| compound | system | functional | remark | Bi effective coordination number | maximum deviation of bismuth from its ideal crystallographic position [angstrom] | average distance from K to its bonded neighbors [angstrom] | shortest K–ligand distance [angstrom] | K effective coordination number | maximum deviation of potassium from its ideal crystallographic position [angstrom] |
|---|---|---|---|---|---|---|---|---|---|
| bismuth- and potassium-codoped perovskite SrHfO3, 1 Bi and 1 K for Sr per 8 formula units | min-energy config. found, stress = 0, SG Pm | r2SCAN+rVV10 | not checked against measurements | 6.8 | 0.36 | 2.860 | 2.617 | 9.5 | 0.06 |